Calculated properties

1. Sc$_{2}$AuAlC [P4/mmm]: DFT (r2SCAN) (remark: metallic, and in good metals electrons carry most of the heat) Pugh ratio (K/G) 1.66, longitudinal speed of sound 5.84 km/s, shear wave velocity 3.38 km/s, average sound speed v$_{avg}$ 3.75 km/s, Debye temperature (Θ$_{D}$) 442 K, minimal lattice thermal conductivity (k$_{min}$) 1.1 W m⁻¹ K⁻¹
2. ZrNbB$_{2}$ [Amm2]: DFT (r2SCAN) (remark: metallic, and in good metals electrons carry most of the heat) Pugh ratio (K/G) 1.27, longitudinal speed of sound 8.09 km/s, shear wave velocity 5.02 km/s, average sound speed v$_{avg}$ 5.54 km/s, Debye temperature (Θ$_{D}$) 711 K, minimal lattice thermal conductivity (k$_{min}$) 1.9 W m⁻¹ K⁻¹
3. Ti$_{2}$WC$_{3}$ [C2/m]: DFT (r2SCAN) (remark: metallic, and in good metals electrons carry most of the heat) Pugh ratio (K/G) 1.39, longitudinal speed of sound 8.34 km/s, shear wave velocity 5.06 km/s, average sound speed v$_{avg}$ 5.59 km/s, Debye temperature (Θ$_{D}$) 769 K, minimal lattice thermal conductivity (k$_{min}$) 2.2 W m⁻¹ K⁻¹
4. V$_{3}$Mo(PO$_{4}$)$_{6}$ [P1]: r²SCAN+U Pugh ratio (K/G) 1.40, longitudinal speed of sound 6.24 km/s, shear wave velocity 3.78 km/s, average sound speed v$_{avg}$ 4.17 km/s, Debye temperature (Θ$_{D}$) 530 K, minimal lattice thermal conductivity (k$_{min}$) 1.4 W m⁻¹ K⁻¹